Computed values

AlTi4GeC2 in P-6m2, hexagonal, Cd(Al) defect, under -1.2% of biaxial strain in the (0001) plane (on the ordered crystal's own axes), 1 in 4 by PET-OMat-S (machine-learned potential) -> substitution energy 0.91 eV
Al2Ga3As4Sb in Cm, monoclinic, Ge(Ga) defect (site 3 of 3), 1 in 9 by PET-OMAD-S (machine-learned potential) -> substitution energy 0.89 eV
indium(II) sulfide in Pnnm, orthorhombic, Sn(In) defect, 1 in 16 by r2SCAN meta-GGA (remark: doubtful) -> substitution energy 1.17 eV
CaCu5-type Co5Gd, La(Gd) defect, 1 in 6 by DFT (PBEsol) (remark: not the ground state) -> substitution energy 0.43 eV